Calculated properties

double perovskite Cs2AgAsCl6 (Fm-3m) | r2SCAN+rVV10 shifted to the HSE06 gap | direct optical absorption coefficient α at λ = 589 nm: 0.00 per μm | photovoltaic efficiency limit of a 0.5 μm film from direct optical transitions: 1.5 %
MnRh2Te4 (Fd-3m) | r2SCAN+rVV10 shifted to the HSE06 gap | direct optical absorption coefficient α at λ = 589 nm: 80 per μm | photovoltaic efficiency limit of a 0.5 μm film from direct optical transitions: 15.2 %
cubic Cs2NaRuF6 (Fm-3m, cubic) | r2SCAN shifted to the HSE06 gap | direct optical absorption coefficient α at λ = 589 nm: 0.00 per μm | photovoltaic efficiency limit of a 0.5 μm film from direct optical transitions: 0.1 %
cubic Ca3BiP (Pm-3m, cubic) | r2SCAN+rVV10 shifted to the HSE06 gap | direct optical absorption coefficient α at λ = 589 nm: 28 per μm | photovoltaic efficiency limit of a 0.5 μm film from direct optical transitions: 18.8 %
Cs2KRhI6 (Fm-3m) | r2SCAN+rVV10 shifted to the HSE06 gap | direct optical absorption coefficient α at λ = 589 nm: 0.00 per μm | photovoltaic efficiency limit of a 0.5 μm film from direct optical transitions: 11.6 %
SC16 CuCl | r2SCAN shifted to the HSE06 gap | direct optical absorption coefficient α at λ = 589 nm: 0.00 per μm | photovoltaic efficiency limit of a 0.5 μm film from direct optical transitions: 15.0 %
TiNiGe half-Heusler | r2SCAN shifted to the HSE06 gap | direct optical absorption coefficient α at λ = 589 nm: 58 per μm | photovoltaic efficiency limit of a 0.5 μm film from direct optical transitions: 9.1 %
cubic CsPaSe3 (Pm-3m, cubic) | r2SCAN+rVV10 shifted to the HSE06 gap | direct optical absorption coefficient α at λ = 589 nm: 28 per μm | photovoltaic efficiency limit of a 0.5 μm film from direct optical transitions: 30.7 %
half-Heusler HfPdSn | r2SCAN shifted to the HSE06 gap | direct optical absorption coefficient α at λ = 589 nm: 47 per μm | photovoltaic efficiency limit of a 0.5 μm film from direct optical transitions: 5.3 %
cubic LiTaFeGe (F-43m, cubic) | r2SCAN shifted to the HSE06 gap | direct optical absorption coefficient α at λ = 589 nm: 0.00 per μm | photovoltaic efficiency limit of a 0.5 μm film from direct optical transitions: 10.8 %
Ba3BiI3 (Pm-3m) | r2SCAN shifted to the HSE06 gap+SOC | direct optical absorption coefficient α at λ = 589 nm: 11 per μm | photovoltaic efficiency limit of a 0.5 μm film from direct optical transitions: 26.8 %
cubic Rb2AgIrCl6 (Fm-3m, cubic) | r2SCAN+rVV10 shifted to the HSE06 gap | direct optical absorption coefficient α at λ = 589 nm: 0.00 per μm | photovoltaic efficiency limit of a 0.5 μm film from direct optical transitions: 2.9 %
A-site-ordered perovskite BiCu3Cr4O12 | r2SCAN+U shifted to the HSE06 gap | direct optical absorption coefficient α at λ = 589 nm: 39 per μm | photovoltaic efficiency limit of a 0.5 μm film from direct optical transitions: 26.0 %
MgCdCr4Se8 (F-43m) | r2SCAN shifted to the HSE06 gap | direct optical absorption coefficient α at λ = 589 nm: 2.9 per μm | photovoltaic efficiency limit of a 0.5 μm film from direct optical transitions: 14.6 %
cubic Sr4SiP4 (P-43n, cubic) | r2SCAN+rVV10 shifted to the HSE06 gap | direct optical absorption coefficient α at λ = 589 nm: 1.7 per μm | photovoltaic efficiency limit of a 0.5 μm film from direct optical transitions: 20.4 %
cubic Cs4SrPu3O12 (Im-3m, cubic) | r2SCAN shifted to the HSE06 gap | direct optical absorption coefficient α at λ = 589 nm: 13 per μm | photovoltaic efficiency limit of a 0.5 μm film from direct optical transitions: 18.8 %